{"formula": "LiTa3B8", "sg": "P6/mmm", "xc": "r²SCAN", "total DOS at the Fermi energy calculated with SOC [per eV per atom]": 0.22, "spin-orbit-corrected cohesive energy E_coh [eV/atom]": 6.74}
{"formula": "orthorhombic C₃H₇MgNO₇", "sg": "P2₁2₁2₁, No. 19", "xc": "r²SCAN+rVV10 shifted to the HSE06 gap", "long-wavelength limit of the optical refractive index n_∞": 1.52, "optical permittivity ε_opt": 2.30, "real refractive index (589 nm)": 1.53, "long-wavelength Δn": 0.057, "birefringence at a wavelength of 589 nm": 0.059, "V_d": 62}
{"formula": "cubic AlFe₁₀B₃", "sg": "Fm-3m, No. 225", "xc": "r²SCAN", "average volume per atom [Å3/atom]": 10.8}
{"formula": "KUH2Br8", "sg": "P-1", "xc": "r²SCAN+rVV10", "average volume per atom [Å3/atom]": 31.8}